DFT results

Crystal & Space group & Method & Result \\
\hline
CeU4CN4 & R-3m & r²SCAN & U 5f electron count per atom (filled states) 2.7; occupied U 5f band center relative to the Fermi level -0.87 eV; C 2p electron count per atom (filled states) 2.9; occupied C 2p band center relative to the Fermi level -2.05 eV; N 2p electron count per atom (filled states) 3.8; occupied N 2p band center relative to the Fermi level -3.61 eV \\
rubidium chromium fluoride (RbCrF5) & Pmc2_1 & r²SCAN+U & band gap pressure coefficient -22.2 meV/GPa; computed ∂Eg/∂(ln V) 0.47 eV; computed volume deformation potential of the minimum direct band gap 0.47 eV; log-log slope of magnetic moment versus volume 0.01; bulk modulus under hydrostatic loading 21.3 GPa \\
yttrium manganese rhodium germanide (Y2MnRh4Ge3) & P-4m2 & r²SCAN & bulk elastic modulus 146 GPa \\
InGaF4 & Cmcm & HSE & computed min. direct gap 4.13 eV; computed band gap including spin-orbit coupling 3.65 eV \\
cesium mercury niobium chloride (CsHgNbCl6) & P312 & r²SCAN+rVV10 & volume per atom 35.4 Å^3/atom \\
Ag2IrCl2F4 & P-1 & r²SCAN & volume per atom 17.6 Å^3/atom \\
silver manganese sulfide (AgMn2S4) & P2/m & r²SCAN & silver 4d density of states at the Fermi energy per eV per silver atom 0.058; manganese 3d density of states at the Fermi energy per eV per manganese atom 0.34; sulfur 3p density of states at the Fermi energy per eV per sulfur atom 0.29 \\
intermetallic Sc4RhIr & C2/c & r²SCAN & shortest Sc–Rh distance 2.63 Å; shortest Sc–Ir distance 2.67 Å \\
Ca2RuNbO6 & P21/m & r²SCAN & mean Ca Bader volume 11.4 Å^3; mean Ru Bader volume 11.7 Å^3; mean Nb Bader volume 8.8 Å^3; mean O Bader volume 12.4 Å^3 \\
barium plutonium nitride (Ba4PuN5) & I4 & HSE & computed min. direct gap 1.75 eV \\
intermetallic Ba2Pt4AgZn3 & P-4m2 & r²SCAN & formation energy -0.62 eV atom⁻¹ \\
Ti5VC6 & C2/m & r²SCAN & intraband plasma frequency 4.23 eV; √⟨v_F²⟩ 5.52 ×10⁵ m/s; bulk resistivity × electron mean free path 15.4 ×10⁻¹⁶ Ω m²; lowest free-carrier plasma energy 4.11 eV; largest principal plasma frequency 4.32 eV; ρ × λ (best axis) 14.7 ×10⁻¹⁶ Ω m² \\